Calculated properties

At the vdW-DF-cx level, a neutral S vacancy (site 1 of 2) in NbMo3S2Se6 (space group P3m1) (36-atom cell) shows a DOS within ~0.4 eV of EF of 0.302 states/eV per atom.

According to r²SCAN+D3(BJ), Pb_Sn in NbSn2S6 (space group C2/m, no. 12) (substitution level 1/12) has a unit-cell edge length a of 13.31 angstrom, a unit-cell parameter b of 3.575 angstrom, a unit-cell parameter c of 8.742 angstrom, an average distance from the dopant site to its 6 nearest neighbors of 2.770 angstrom and a ΔV/V (per-atom volumes) of 1.183 %.

At the DFT (r2SCAN) level, ordered In0.4Ga0.6As0.6Sb0.4 (space group Cm, no. 8) shows a mean atomic volume of 27.3 Å³/atom.

According to HSEsol, Zr2Ti2C3 (space group C2/m) has a DOS within ~0.2 eV of EF of 0.304 states/eV per atom.